Computed values

Formula & Symmetry & System & Functional & Computed VBM–CBM gap [eV] \\
\hline
orthorhombic Ag$_2$CuSn (100) surface & Pmn2$_1$ & t$_{film}$ = 6.9 Å & PBE & 0.0 \\